Calculated properties

| Formula | Symmetry | Case | Method | Remark | Energy of the cheapest swap of two unlike atoms [eV] |
|---|---|---|---|---|---|
| orthorhombic VMnB₃ | Cmcm | - | r2SCAN | - | 1.31 |
| monoclinic Ag₂HgGeTe₂S₂ | C2 | - | r²SCAN+rVV10 | - | 0.17 |
| trigonal Tm₃Mg₂Al | P-3m1 | elements: metals | r2SCAN | - | -0.07 |
| Ta2Fe3Ga | P63/mmc | - | r2SCAN | - | 0.63 |
| Cu2CdGeTe2Se2 | Fmm2 | elements: metals | r2SCAN | - | 0.26 |
| B19 MoIr | Pmma | - | r2SCAN | - | 1.27 |
| monoclinic sodium trivanadate (NaV₃O₈) | P2₁/m | - | HSE06 | - | 2.63 |
| Mg3ZnTe4 | I-42m | elements: metals | r2SCAN | - | -0.01 |
| tetragonal thallium gallium diselenide (TlGaSe₂) | I4/mcm | - | r2SCAN | - | 2.06 |
| KMgSbTe3 | P21/m | - | r²SCAN+rVV10 | another defect is cheaper | 1.06 |
| hexagonal Zr₆NiGa₂ | P-62m | - | r2SCAN | - | 0.95 |
| cubic IrSbTe | P2₁3 | - | r2SCAN | - | 0.15 |
| orthorhombic Zn₃BeO₄ | Pmn2₁ | elements: metals | HSE06 | - | 0.60 |
| trigonal Hf₂NbMn₈Al | P3m1 | elements: metals | r2SCAN | - | 0.01 |
| orthorhombic LaGe₃ | Cmcm | - | r2SCAN | another defect is cheaper | 1.88 |
| tetragonal samarium vanadate | I4₁/amd | - | HSE06 | - | 6.69 |
| orthorhombic Y₂NiGe | Amm2 | elements: metals | r2SCAN | - | 0.29 |
| monoclinic copper zinc silicon selenide (Cu₂ZnSiSe₄) | Pc | - | HSE06 | - | 0.25 |
| tetragonal FeCo₄Ni₄ | I4/mmm | elements: metals | r2SCAN | - | -0.03 |
| tetragonal Ag₂HgGeSe₄ | I-4 | elements: metals | r²SCAN+rVV10 | - | 0.11 |
| monoclinic Cd₃Te₂S | Cc | elements: metals | r²SCAN+rVV10 | - | 3.69 |
| tetragonal HfNiRh₂ | P4/mmm | - | r2SCAN | - | 0.12 |
| Ruddlesden-Popper Sr3Fe2O6 | I4/mmm | - | r²SCAN+U | - | 3.99 |
| LaNi2Al3 | P6/mmm | elements: metals | r2SCAN | - | 0.80 |